Calculated properties

Compound	Symmetry	Theory	Density of states within about 0.2 eV of the Fermi level [states/eV per atom]	Mean Fermi velocity [10⁵ m/s]
Hf2MoIn	P4/mmm	HSE06	0.350	6.078